| compound | system | functional | remark | harmonic frequency ω [cm⁻¹] | vibrational wavenumber in the harmonic approximation with hydrogen exchanged for deuterium [cm⁻¹] |
|---|---|---|---|---|---|
| hydrogen-terminated silicon (100)-(2×1) with one hydrogen atom at each end of every dimer | band of the antisymmetric Al-C stretch of CH3 bonded to Al (mixed with the rock of CH3 bonded to Al; one mode per cell) at the reacting site after the step Si-H* + AlMe3 → Si-AlMe2* + CH4, 1.2 nm² supercell | r2SCAN+rVV10 | the product may have lower forms | 699 | 644 |